Computed values

PBE+D3(BJ) run on CuI (No. 156), nanosheet, layer count 1 finished: energy of cleavage = 0.33 J/m^2
MACE-MPA-0+D3(BJ) (machine-learned potential) run on ordered Mg0.25Hg0.5Zn0.25S (No. 25) finished: isotropic shear modulus μ (Hill approximation) = 16.30 GPa, E_Hill = 44.89 GPa, Poisson's ratio (Voigt–Reuss–Hill average) = 0.377
HSE06@PBE run on TaNbO5 (010) surface (No. 11), 9.6-Å-thick slab finished: computed energy gap = 4.08 eV
DFT (LDA) run on Hg4ZnS5 (R3m), (11-20) surface, 4.2 Å film finished: electron affinity = 4.45 eV
DFT-PBE run on FePt2Ni (No. 123) finished: lattice constant a = 2.717 Å, c-axis lattice parameter = 7.418 Å [expt.: a = 3.871, c = 3.635 Å (ferronickelplatinum)]
DFT-PBEsol run on RuIr (10-10) surface (No. 164), 9.4-Å-thick slab finished: WF = 5.28 eV
optB88-vdW run on ordered InP0.5As0.5 (110) surface (No. 122), 4.3-Å-thick slab finished: ionization energy = 5.29 eV
DFT (LDA) run on TiWRu2 (P4/mmm), (110) surface, 10.4 Å film finished: density of states N(E) averaged over approximately EF ± 0.2 eV = 0.969 states/eV per atom
DFT-r2SCAN run on delta-TiH2 (110) surface, 10.8-Å-thick slab finished: WF = 3.11 eV
PET-OMat-S (machine-learned potential) run on Ga2Al3PSb4 (R3m) finished: incompressibility = 52 GPa
PBE+D3(BJ) run on ordered Bi2Te0.5S1.5Se (No. 10) finished: mean bond length at the Te site for 3-fold coordination = 3.124 Å, mean bond length at the S site for 3-fold coordination = 2.835 Å
DFT-PBE run on Ge6SiC3 (Cm) (remark: doubtful: it includes the strain energy of another functional's geometry) finished: ΔEf = 0.48 eV/atom
PBE+D3(BJ) run on InGaO3 (R3c), neutral Ga vacancy, 40-atom cell finished: net μ_spin per cell = 3 μ_B, maximum atom-resolved spin moment = 0.374 μ_B
DFT-PBEsol run on CrB-type CaSi, neutral interstitial nitrogen atom, 32-atom supercell finished: density of states N(E) averaged over approximately EF ± 0.4 eV = 0.361 states/eV per atom
MACE-MPA-0 (machine-learned potential) run on ZnSiP2 (11-20) surface (No. 156), 3.7-Å-thick slab finished: E_surf = 0.50 J/m^2
DFT-r2SCAN run on 3R-MoSe2 (R3m), sheet, 1 layer finished: ionization energy = 5.49 eV